Simulation summary

compound	symmetry	method	valence-band separation Ev1 − Ev2 [eV]
LaGaPoO6	P-31c	r2SCAN	0.00